Compound  Case  Functional  Remark  Result
indium interstitial close to the amorphous HfO2/amorphous In3GaZn2O8 interface  0.5 Å deep in a-HfO2 from interface 1, 5 O bonded in charge state +3, 5 O + 1 Zn bonded in charge state +1  HSE  one site in one model  net spin moment (charge state +1) 0.00 μB; length of the In atom's shortest bond, to O (charge state +1) 2.051 Å; intrinsic atomic orbital (IAO) charge of the In atom (charge state +1) 0.79 e
a Si vacancy near the interface of SiO2 on Si(111)  7.8 Å into the Si from interface 2, at a site bonded to 4 Si  HSE  one site in one model  net spin moment (charge state 0) 0.00 μB; shortest distance across the vacancy, Si-Si (charge state 0) 2.82 Å
a Ge vacancy near the interface of HfO2 on Ge(001)  7.5 Å into the Ge from interface 1, the upper (001) face of Ge against HfO2, at a site bonded to 4 Ge  HSE  one site in one model  net spin moment (charge state -4) 0.00 μB; shortest distance across the vacancy, Ge-Ge (charge state -4) 3.00 Å
an N vacancy with added F near the interface of Al2O3 on GaN(0001)  0.9 Å into the GaN from interface 2, the N face, (000-1), of GaN against Al2O3  HSE  one site in one model  net spin moment (charge state +2) 0.00 μB; length of the F atom's shortest bond, to Ga (charge state +2) 2.106 Å; intrinsic atomic orbital (IAO) charge of the F atom (charge state +2) -0.44 e
a C vacancy near the interface of SiO2 on 4H-SiC(1-100)  3.7 Å into the 4H-SiC from interface 1, at a site bonded to 4 Si  HSE  one site in one model  net spin moment (charge state +1) 1 μB; shortest distance across the vacancy, Si-Si (charge state +1) 3.04 Å; largest Hirshfeld spin of one atom, on Si (charge state +1) 0.39 μB
one Ne atom on free-standing monolayer 1H-MoS2 with two neighbouring S vacancies in the upper face  TS geometry for crossing the membrane  RPBE-D3(0) on r2SCAN+rVV10 geometries  bonds of the sheet break open; new bonds form within the sheet  net spin moment 0.00 μB
interstitial H near the Ge(110)/GeO2 interface  depth of 4.8 Å in amorphous GeO2 from interface 2, 1 O neighbor(s) in charge state +1, 1 O neighbor(s) in charge state -1  HSE  one site in one model; the H stays a proton, with its electrons on the stack's own atoms  net spin moment (charge state 0) 1 μB; length of the H atom's shortest bond, to O (charge state 0) 0.966 Å; intrinsic atomic orbital (IAO) charge of the H atom (charge state 0) 0.42 e; largest Hirshfeld spin of one atom, on Ge (charge state 0) 0.51 μB
Ga-site vacancy close to the interface of Si3N4 on the polar Al0.25Ga0.75N faces  5.8 Å into the Al0.25Ga0.75N from interface 1, the metal face, (0001), of Al0.25Ga0.75N against Si3N4, site bonded to 4 N  HSE  one site in one model; the defect moves or rebonds away from this site  net spin moment (charge state +3) 0.00 μB; shortest distance across the vacancy, N-N (charge state +3) 1.26 Å